We ran SevenNet-0 (machine-learned potential) on RbKZnS [F-43m] and found that its cell volume per atom is 31 Å³/atom.